{"formula": "Co₃GaGe₂", "sg": "P6/mmm", "case": "(0001) slab, slab: large", "xc": "r2SCAN", "adsorption energy of H by r2SCAN [eV]": -0.70, "adsorption energy of CH3 by r2SCAN [eV]": 0.37, "adsorption energy of H less that of CH3 by r2SCAN [eV]": -1.07}
{"formula": "ReAl2", "sg": "Immm", "xc": "r2SCAN", "volume [Å³ per atom]": 14.3}
{"formula": "As₅Fe₄Te₃", "sg": "P1", "xc": "r2SCAN", "bulk modulus [GPa]": 115}
{"formula": "BaNb₂O₄", "sg": "Pbcm", "xc": "r2SCAN", "net moment [μB per atom]": 0.00}
{"formula": "NO₂Ti₂", "sg": "P3̄m1", "xc": "r2SCAN", "remark": "the magnetic order is undecided", "net moment [μB per atom]": 0.13}
{"formula": "Mn₄Ni₇Sn₆", "sg": "Im3̄m", "xc": "r2SCAN", "volume [Å³ per atom]": 15.9}
{"formula": "TaPd24Cu2Zn10Al11", "sg": "P-3m1", "xc": "r2SCAN", "bulk modulus [GPa]": 169}
{"formula": "AuGePd₂", "sg": "Pnma", "xc": "r2SCAN", "bulk modulus [GPa]": 137}
{"formula": "Ruddlesden–Popper Ba₃O₇Zr₂", "xc": "QSGW with the vertex", "band gap by QSGW with the vertex [eV]": 6.12, "least direct gap by QSGW with the vertex [eV]": 6.37}
{"formula": "HfO₈Zr₃", "sg": "P4̄2m", "xc": "HSE06", "calculated least direct gap [eV]": 5.91, "calculated band gap with spin-orbit coupling [eV]": 5.82}
{"formula": "Cd2O(SO4)", "sg": "C2/c", "xc": "r2SCAN", "density [g/cm³]": 5.06, "energy above competing phases [meV/atom]": 37, "cohesive energy [eV/atom]": 3.84}
{"formula": "Cd₅InMn", "sg": "P1", "xc": "r2SCAN", "largest atomic moment [μB]": 4.25, "magnetisation [T]": 0.00, "size of the spin polarisation at Fermi level [%]": 0.00, "lead of parallel spins over the best other order [meV per magnetic atom]": -52}